Simulation summary

DFT (PBEsol) predicts that the (331) surface of Ti2WRe [Fm-3m] has an E_vac − EF of 4.40 eV.
r²SCAN+rVV10 gives C3 Cs1 N3 Ru1 [R3m, #160] a mass density of 3.70 g/cc, a decomposition energy (negative if stable) of -69 meV per atom and a cohesion energy of 5.90 eV per atom.
an optimally tuned hybrid (PBE-based, with a spin-orbit correction) gives Ca2 F1 Ga3 O12 Si3 [P2_1/m, #11] a calculated direct–fundamental bandgap difference (optimally tuned hybrid functional) of 0.03 eV.
r2SCAN meta-GGA gives Zn3BeS4 [Pmn21] a V/N of 18.2 Å3/atom.
r2SCAN meta-GGA gives RbNbO3 (rubidium niobium oxide) [P4mm, #99] an optical permittivity ε_opt of 3.89, a lowest Γ-point optical vibrational wavenumber of 114 1/cm, a maximum phonon frequency ω_max at Γ (with NAC) of 914 1/cm and a mean polar phonon frequency of 176 1/cm.
r2SCAN meta-GGA predicts that Cs8AlO4 [I4/mcm] has a maximum on-site magnetic moment of 0.01 μB, a magnetic polarization J of 0.01 T and a Fermi-level spin polarization magnitude of 10 %.
r2SCAN meta-GGA gives the (001) surface of Mg2AsI6Br [P-1] an ionisation energy of 6.62 eV.
r2SCAN meta-GGA predicts that La2Be2O5 [C2/c] (remark: without LO-TO splitting) has a maximum zone-center phonon frequency (no LO-TO splitting) of 831 1/cm.